Calculated properties

Formula	Method	Interfacial distance [Å]
Cu(001) on Hf-terminated orthorhombic perovskite-structured SrHfO3(101)	r²SCAN+rVV10	2.13
Pt3Sn(111) on SnO2(110) (rutile structure)	r²SCAN+rVV10	1.91
Cu(001) on ZrO2(101) (tetragonal zirconia structure)	r²SCAN+rVV10	1.75
Ag(001) on Cu2O(111) (cuprite structure)	r²SCAN+rVV10	1.61
Ti(0001) on SrF2(110) (fluorite structure)	r²SCAN+rVV10	2.21
Au(111) on ilmenite-structured ZnTiO3(10−14)	r²SCAN+rVV10	1.92
V(110) on TiO2(101) (rutile type)	r²SCAN+rVV10	1.33
Ir(001) on wurtzite-structured ZnO(11−20)	r²SCAN+rVV10	1.97
Ni(111) on Pb-terminated tetragonal perovskite-structured PbTiO3(100)	r²SCAN+rVV10	2.23
RuAl(110) on HfO2(−111) (baddeleyite type)	r²SCAN+rVV10	1.40
RuAl(110) on orthorhombic perovskite-structured SrHfO3(001)	r²SCAN+rVV10	1.82
Ni(111) on zircon-structured HfSiO4(101)	r²SCAN+rVV10	2.09
Au(111) on TiO2(101) (rutile type)	r²SCAN+rVV10	2.36
Al3Sc(111) on rhombohedral trifluoride-structured AlF3(11−20)	r²SCAN+rVV10	2.05
Ta(110) on CaZrO3(001) (orthorhombic perovskite structure)	r²SCAN+rVV10	1.99
Ir(111) on YAlO3(100) (orthorhombic perovskite structure)	r²SCAN+rVV10	2.11
Au(111) on rock salt-structured TiC(110)	r²SCAN+rVV10	2.20
In(101) on SiO2(100) (rutile type)	r²SCAN+rVV10	3.16
Rh(111) on K-terminated cubic perovskite-structured KMgF3(001)	r²SCAN+rVV10	3.03
CuPd(110) on HfO2(111) (baddeleyite structure)	r²SCAN+rVV10	1.71
Ir(001) on rhombohedral perovskite-structured LaAlO3(11−20)	r²SCAN+rVV10	1.60
Au(001) on fluorite-structured SrF2(111)	r²SCAN+rVV10	2.68
Sb(0001) on SiO2(100) (rutile type)	r²SCAN+rVV10	3.23
Cd(0001) on wurtzite-structured ZnO(10−10)	r²SCAN+rVV10	2.35